- interstitial H atom close to the interface of HfO₂/SiO₂ with Si₀.₅Ge₀.₅(001) pseudomorphically strained to Si, 0.3 Å into the Si0.5Ge0.5 from interface 1, the upper (001) face of Si0.5Ge0.5 against SiO2, bonded to 1 Ge + 1 Si at charge +1, bonded to 1 Si at charge -1: HISS (remark: one site in one model; the same calculation in HSE06 missed its lab check) trap energy ET − EV for the +1/-1 transition, with respect to the Si₀.₅Ge₀.₅ valence band 0.50 eV
- O vacancy near the interface of SiO₂ on Si-strained Si₀.₅Ge₀.₅(001), layer: amorphous SiO₂, distance from interface 1: 2.7 Å, bonded atoms: 2 Si: HSE06 hybrid DFT (remark: one site in one model; one charge is only metastable; not converged with the cell's size; this method missed its lab check) trap energy ET − EV for the +2/+1 transition, with respect to the Si₀.₅Ge₀.₅ valence band -0.83 eV, energy from the +2/+1 defect transition level up to the Si₀.₅Ge₀.₅ CBM 1.57 eV, Et − Ev (+2/+1), a-SiO₂ 3.32 eV, (+2/+1) charge transition level below the CBM of amorphous SiO₂ 4.15 eV, trap energy ET − EV for the +2/0 transition, with respect to the Si₀.₅Ge₀.₅ valence band -1.99 eV, energy from the +2/0 defect transition level up to the Si₀.₅Ge₀.₅ CBM 2.72 eV
- near-interface Ge vacancy in a pseudomorphic Si₀.₅Ge₀.₅/Si(001) heterostructure, d_int = 3.5 Å in Si₀.₅Ge₀.₅ (interface #1), 1NN shell: 2 Ge, 2 Si: HISS (remark: one site in one model; the same calculation in HSE06 missed its lab check) trap energy ET − EV for the -1/-2 transition, with respect to the Si₀.₅Ge₀.₅ valence band 0.67 eV